Calculated properties

NaZnHgGaO4 (I-4) was studied in r2SCAN, where its volume equals 14 Å³/atom.
Neutral oxygen in an interstitial position (O_i) in Cs2Li2HfSe4 (C222) (36-atom cell, μi = μi(pure element)) was studied in HSE06, where its defect formation energy equals -1.2 eV.
Within MACE-MPA-0 (machine-learned potential), Ba3SrCu2As2O2 (Pm) is found to have a volume of 24 Å³/atom.
A gallium-on-boron substitution (GaB) (site 1 of 3) in Nb2B3 (C2/c) (1 out of 30) was studied in MACE-MPA-0 (machine-learned potential), where its substitution energy equals 3.4 eV.
A neutral H interstitial in Y2O2Te (I4/mmm) (25-atom cell) was studied in HLE17, where its calculated widest gap near the Fermi level equals 2.096 eV and its calculated gap between filled and empty levels equals 0.000 eV.
Within HSE06, a copper-on-titanium substitution (CuTi) in Cu3Au-type TiPt3 (1 out of 8) (remark: doubtful) is found to have a density of states within about 0.4 eV of the Fermi level of 0.316 states/eV per atom.
Within PBEsol, a neutral thallium-site vacancy (VTl) in Tl3TaS3Se (R3m) (32-atom cell, μi = μi(pure element)) is found to have a defect formation energy of 1.7 eV.
The (100) surface of MgAg2Cu (I4/mmm) (4.0 Å film) was studied in HSE06 (remark: doubtful), where its density of states within about 0.2 eV of the Fermi level equals 0.386 states/eV per atom.
A neutral antimony-site vacancy (VSb) (site 3 of 3) in Ga6AlSb7 (R3) (28-atom simulation cell) was studied in r2SCAN (remark: doubtful: the moment doesn't fit the electron count, so bands are partly filled on this k-mesh), where its calculated widest gap near the Fermi level equals 0.545 eV and its calculated gap between filled and empty levels equals 0.000 eV.
The (101) surface of FeIn2S4 (I-42m) (14.8 Å film) was studied in r2SCAN, where its electron affinity equals 5.1 eV.
A 2D slab of Pd3V2S8 (P-3m1) (thickness of 3 layers) was studied in vdW-DF, where its calculated band gap equals 1.4 eV.
RuPdGeSi (Pmn21) was studied in LAK, where its calculated band gap equals 0.0 eV.